First-principles data

| Formula | Symmetry | Functional | Bulk modulus [GPa] |
|---|---|---|---|
| Hf$_{2}$Mn$_{3}$Ge | P6$_{3}$/mmc | r2SCAN | 98 |